Simulation summary

a single Nb adatom on monolayer MoTe2 by transition-state theory on rev-vdW-DF2 with r2SCAN+rVV10's prefactor (remark: the same calculation in r2SCAN+rVV10 missed its lab check on barriers; a closer site of lower spin may have been missed; the adatom is metastable, as it's lower once it enters or rearranges the surface) → k$_{hop}$ per path along the easiest direction (T = 25 °C) 2100 s⁻¹, k$_{hop}$ per path along the easiest direction (T = 100 °C) 170000 s⁻¹, k$_{hop}$ per path along the easiest direction (T = 250 °C) 2.7e+07 s⁻¹, k$_{hop}$ per path along the easiest direction (T = 400 °C) 4.3e+08 s⁻¹
Ga adatom on bare AlN(10$\bar{1}$0) by transition-state theory on rev-vdW-DF2 with r2SCAN+rVV10's prefactor (remark: the same calculation in r2SCAN+rVV10 missed its lab check on barriers) → k$_{hop}$ per path along the easiest direction (T = 25 °C) 5.5e+09 s⁻¹, k$_{hop}$ per path along the easiest direction (T = 100 °C) 1.8e+10 s⁻¹, k$_{hop}$ per path along the easiest direction (T = 250 °C) 7.1e+10 s⁻¹